Simulation summary

Crystal & Symmetry & System & Method & Remark & Result & lab value \\
\hline
polar orthorhombic (Pca21) ZrO$_2$ with Ge on 3.12% of the cation sites & - & zero external stress, one Zr$_{31}$GeO$_{64}$ SQS supercell, one domain, index 1 for the long axis and 3 for the polar axis, pointing along P relative to fluorite & DFT (r2SCAN) & not checked against measurements & stiffness tensor element c$_{11}$ 320 GPa; stiffness tensor element c$_{22}$ 377 GPa; stiffness tensor element c$_{33}$ 381 GPa; stiffness tensor element c$_{23}$ 127 GPa; stiffness tensor element c$_{13}$ 95 GPa; stiffness tensor element c$_{12}$ 120 GPa & - \\
CF$_3$⁻ + GeH$_3$ fragmentation channel in DEA to gaseous GeH$_3$(CF$_3$) & - & - & CCSD(T)//ωB97X-D3(BJ) & not checked against measurements & reaction threshold energy from thermochemistry at 0 K 1.54 eV & - \\
amorphous SiO$_2$ capped with amorphous Al$_2$O$_3$ & - & Si atom (bonded to 3 O at 1.64 to 1.72 Å and 1 Al at 2.40 Å; 3.1 Å from the defect's centre; 0.4 Å into the amorphous Al2O3 from the interface) at an O vacancy with added F (charge -1; 1.1 Å into the amorphous Al2O3 from the interface) in a stack & r2SCAN ΔSCF on HSE06 geometries & atoms' shifts narrowly missed their lab check; one small model of the interface; atoms move off their sites; the frozen core made Si's shifts 12% too large in test molecules; includes this model's interface dipole & ΔE$_B$(Si 2p) referenced to the average line position inside the a-SiO$_2$ layer without the defect -2.71 eV & - \\
BiScO$_3$ in its perovskite form & - & space group R3c, zero stress, pseudocubic axes with a ≤ b ≤ c & r2SCAN+rVV10 & this method missed its lab check; the cell is polar, so this may be a frozen ferroelectric's response & soft-mode frequency along the a axis 76 cm⁻¹; soft phonon frequency for polarization along b 76 cm⁻¹; ω$_{soft}$ (E ∥ c) 76 cm⁻¹; relative contribution of the soft mode to the lattice dielectric constant along a 0.22; relative contribution of the soft mode to the lattice dielectric constant along b 0.22; Δε$_{soft}$/ε$_{ion}$ along c 0.30 & - \\
Cl-covered W(110) (5.3 Cl atoms per nm² on the terrace) & - & etch step *WOCl3 + *Cl → WOCl4(g) (the W is an adatom, and takes Cl from the terrace), surface unit cell of 1.13 nm² & RPBE//r2SCAN+rVV10 & not checked against measurements & ΔE$_{rxn}$ (to separated products) 2.40 eV; reaction energy to the adsorbed products, before desorption 0.51 eV; E$_{des}$(product) 1.90 eV & - \\
single Ir adatom at an A-type step on Ir(111) with 50% W in the edge row, at every other site & - & - & transition-state theory on PBEsol with r2SCAN+rVV10's prefactor & the same calculation in r2SCAN+rVV10 missed its lab check on barriers; the added element's arrangement is assumed & jump rate per path over the step edge to the lower terrace at 25 °C 68000 s⁻¹; jump rate per path over the step edge to the lower terrace at 100 °C 2.2e+06 s⁻¹; jump rate per path over the step edge to the lower terrace at 250 °C 1.2e+08 s⁻¹; jump rate per path over the step edge to the lower terrace at 400 °C 1e+09 s⁻¹ & - \\
gas-phase dissociation MeCpH → MeCp + H & - & parent molecule: 1-methylcyclopentadiene & B2GP-PLYP-D3(BJ)//ωB97X-D3(BJ) & not checked against measurements & BDE(0 K) 3.35 eV & - \\
substitutional F on the O site in amorphous In-Zn-O (In:Zn = 5:1) & - & E$_F$ at the CBM, chemical potentials referenced to ½F$_2$ and ½O$_2$ & HISS & a learned potential made the glass; not checked against measurements; some sites trap no further electrons & standard deviation of the defect formation energy across sites (q = +1) 0.27 eV & - \\
gas-phase reaction MoO2Br2 + Si(CH3)(OSiH3)3 → MoO(OSi(OSiH3)3)(CH3)Br2 & - & second reactant: a molecular model of a methyl; surface modeled: a low-k organosilicate & ωB97X-D3(BJ) & - & Si···C distance for the cleaved bond in the product 4.39 angstrom; residual Si···C Mayer bond order in the product after cleavage of that bond 0.00; Mo-C distance in the product (new bond) 2.16 angstrom; Mayer bond order (MBO) of the newly formed Mo–C bond in the product 1.07; Si-O distance in the product (new bond) 1.66 angstrom; Mayer bond order (MBO) of the newly formed Si–O bond in the product 1.03 & - \\
entrance-channel complex of the gas-phase GaF$_3$ + Al(CH$_3$)$_2$Cl → GaClF$_2$ + Al(CH$_3$)$_2$F exchange reaction & - & singlet state & ωB97X-D3(BJ) & - & Al–F distance (bond formed in the reaction) 1.76 angstrom; MBO of the Al–F bond that forms in the reaction 0.73 & - \\
amorphous ternary oxide containing indium and gallium in a mole ratio of 1 to 1 & - & O atom (neighbours In at 2.12 Å (which has 5 O), In at 2.17 Å (6 O), In at 2.20 Å (6 O), In at 2.30 Å (6 O)), quenched structure 3, no defects & HSE06 ΔSCF on r2SCAN geometries & not checked against measurements; a learned potential made the glass & O 1s BE shift vs. mean O BE of the defect-free film -0.11 eV & - \\
gaseous SbH2Cl & - & name: chlorodihydridoantimony & ωB97M-V//ωB97X-D3(BJ) & - & contribution of antimony 5p atomic orbitals to the molecular orbital holding the excess electron in the relaxed anion 73 %; contribution of chlorine 3p atomic orbitals to the molecular orbital holding the excess electron in the relaxed anion 22 %; rms radius of the anion orbital holding the extra electron after geometry relaxation 2.2 angstrom & - \\
gas-phase addition of BH$_3$ to RuO$_4$ to form RuH(O)$_3$(BH$_2$O) & - & - & PBE0-D3(BJ)//ωB97X-D3(BJ) & not checked against measurements; a species has a lower, rearranged form & reaction enthalpy ΔH$_r$ (298 K) -83.0 kJ mol⁻¹ & - \\
gaseous MoMeCl3⁻ & - & quartet, anion of: trichloro(methyl)molybdenum & ωB97M-V//ωB97X-D3(BJ) & the doublet is spin-contaminated, so the true gap may differ much & doublet–quartet electronic energy gap (E$_D$ − E$_Q$) 0.52 eV & - \\
a bilayer of α-In2Se3-type In2S3 (fourfold side up) on α-In2Se3-type In2S3 (fourfold side down) sliding from AbBcA BaCcB to AbBcA CbAaC stacking & - & sites lettered from the bottom, anions in capitals & rev-vdW-DF2 & not checked against measurements & second-order 2D elastic constant C$_{11}$ of a single sheet 78.2 N/m; second-order 2D elastic constant C$_{12}$ of a single sheet 28.0 N/m & - \\
ZnO (P63mc) at a doping level of 1.2×10²¹ cm⁻³ (2.78% substitution of Zn by Be) & - & without spin-orbit coupling, periodic arrangement of neutral dopant atoms, undoped bulk r2SCAN cell dimensions & DFT (r2SCAN) & not checked against measurements & ratio of doped to pristine conduction band velocity where E$_F$ would lie with one electron per dopant, corrected for the array's zone folding 0.99; spectral weight of the unfolded conduction band at the level corresponding to one electron per dopant 98 %; Be character of the CB (at E$_F$ for 1 e⁻ per dopant) 0.4 %; fraction of the conduction band on the replaced host atom prior to doping, at the filling level for one electron per dopant 1.2 % & - \\
the reaction Ru(EtCp)(dmpd)(g) + 14 NH3(g) → Ru(s) + 14 HCN(g) + 24 H2(g) & - & dmpd: 2,4-dimethylpentadienyl & rev-vdW-DF2 & this method missed its lab check, putting depositions too far uphill & electronic contribution to the reaction energy 30.82 eV; ΔG$_{rxn}$ (200 °C, each gas at 1 bar) 10.53 eV; ΔG$_{rxn}$ (300 °C, each gas at 1 bar) 7.45 eV; ΔG$_{rxn}$ (400 °C, each gas at 1 bar) 4.31 eV & - \\
perovskite-type CaTiO$_3$ in which lanthanum replaces 1 of the calcium atoms and gallium replaces 1 of the titanium atoms in 8 formula units & - & SQS, no configurational averaging, zero stress, space group: P1 & DFT (PBEsol) & not checked against measurements & lowest zone-center optical phonon frequency of the 40-atom cell without LO-TO splitting 79 cm⁻¹; highest optical phonon frequency at q = 0 (40-atom cell, no non-analytical correction) 790 cm⁻¹ & - \\
AlB2-type TaB2 & P6/mmm & - & rev-vdW-DF2 & not checked against measurements & enthalpy of formation -0.65 eV/atom & formation enthalpy -50.2 kcal/mol \\
near-interfacial V_O defect with one N atom added, a-Al$_2$O$_3$ on a-InGaZn$_4$O$_7$ & - & 1.0 Å from interface 1 on the amorphous InGaZn$_4$O$_7$ side & hybrid DFT (HSE06) & one site in one model & total spin magnetization in charge state 0 1 Bohr magnetons; N–Al bond length, the shortest bond of the N atom, in charge state 0 1.932 angstrom; net atomic charge on the N atom from IAO population analysis, charge state 0 -0.74 e; Hirshfeld spin moment of the N atom carrying the most spin, charge state 0 0.65 Bohr magnetons & - \\
HfO$_2$ (amorphous, bare surface) & - & RuO4 adsorbed, 1.19 nm² surface unit cell & HSE06-D3(BJ)//r2SCAN+rVV10 & not checked against measurements; one patch of a glass that a learned potential made & E$_{ads}$ of the molecule (negative = bound) -1.25 eV & - \\
AlN(10-10), with one NH2 on each top Al and one H on each top N, after adsorbing 6.5 HCl per nm² & - & 0.93 nm² cell & r2SCAN+rVV10 & - & shift of the vacuum level from the unmodified surface, relative to the potential deep in the slab 0.61 eV & - \\
zincblende AlN with 16.7% Nd cation substitution & - & σ = 0, single SQS configuration, Al$_{40}$Nd$_8$N$_{48}$ & DFT (PBEsol) & not checked against measurements & energy difference from the wurtzite phase, E − E$_{wurtzite}$ 62.7 meV per formula unit & - \\
hexagonal La$_2$O$_3$ & P-3m1 & oxygen-site vacancy, lowest formation energy configuration for each q & DD-r2SCAN & its two charges lie on unlike sites or axes; not checked against measurements & E(2+/1+) - E$_{VBM}$ 4.09 eV; pressure dependence of the (+2/+1) level above E$_V$, d(E$_T$ − E$_V$)/dP 9 meV/GPa; pressure derivative of the (+2/+1) level depth below the conduction-band minimum -6 meV/GPa & - \\
Cl + Cr system (two neutral atoms in free space) & - & lowest-lying state found, classical elastic scattering, repulsive part of the interaction, Cl initially at rest, vs. Cr lab kinetic energy & scalar-relativistic r2SCAN & not checked against measurements & nuclear stopping cross section at 247 eV 374 eV Å²; nuclear stopping cross section at 740 eV 664 eV Å²; nuclear stopping cross section at 2467 eV 1100 eV Å²; nuclear stopping cross section at 7400 eV 1500 eV Å² & - \\
β-Si3N4(0001) with 6.0 NH2 and 6.0 NH per nm² & - & etch step (*N)2(*NH)GeF + HCl(g) → (*N)2GeClF···*NH2 (HCl adding across the Ge-N back bond (to *NH); Ge in place of the reacting Si atom), 1.50 nm² cell & r2SCAN+rVV10 & this method missed its lab check on barriers; a higher saddle may lie on the way & transition-state energy relative to the separated reactants 0.19 eV; back-reaction barrier from an intermediate 0.94 eV & - \\
Rb + Bi system (two neutral atoms in free space) & - & different orbitals for different spins, lowest state found & scalar-relativistic r2SCAN & - & number of unpaired electrons (n$_α$ − n$_β$) at r = 1.5 Å 0.00; number of unpaired electrons (n$_α$ − n$_β$) at r = 1.6 Å 0.00; number of unpaired electrons (n$_α$ − n$_β$) at r = 1.8 Å 0.00; number of unpaired electrons (n$_α$ − n$_β$) at r = 2 Å 0.00; number of unpaired electrons (n$_α$ − n$_β$) at r = 2.2 Å 0.00; number of unpaired electrons (n$_α$ − n$_β$) at r = 2.4 Å 2 & - \\
the reaction cyclo[CH(SiCl2)CHCHCHCH]* → cyclo[CH(SiCl)CHCHCHCH]* + Cl* on Ru/Si-terminated CsCl-type RuSi(110) & - & - & optB88-vdW//rev-vdW-DF2 & not checked against measurements & ΔE of reaction with adsorbates at infinite separation 0.39 eV & - \\
Ga + Ir system (two neutral atoms in free space) & - & ΔE = E$_{pair}$ − ΣE_atom, lowest electronic state identified & scalar-relativistic r2SCAN & not checked against measurements; lacks spin-orbit coupling, which matters here & interaction energy at a separation of 1.6 Å 7.933 eV; interaction energy at a separation of 1.8 Å 0.281 eV; interaction energy at a separation of 2 Å -2.512 eV; interaction energy at a separation of 2.2 Å -3.313 eV & - \\
gas-phase reaction Pt(CH3)2(cod) → Pt(CH3)(cod) + CH3 & - & cod: 1,5-cyclooctadiene & a collision-limit estimate on r2SCAN-D4//PBE0-D3(BJ) with Lindemann falloff & not checked against measurements & lg(k$_{upper}$ / s⁻¹) at 300 °C, 100 Pa of N$_2$ -6.3 & - \\
CH$_3$N(CH)CH$_3$(a) → CH$_3$N(C)CH$_3$(a) + H(a) on NiAl(110)-Al/Ni & - & - & rev-vdW-DF2 & not checked against measurements & ΔE of reaction with adsorbates at infinite separation -0.01 eV & - \\
an α-In2Se3-type monolayer of In2Se3 & - & at -2% biaxial strain, in a form with sixfold metals and the middle anion moved along a lattice vector, on the polar form's lattice & DFT (LDA) & not checked against measurements & ΔE$_{tot}$ w.r.t. the polar polymorph -70.18 meV per 5-atom cell & - \\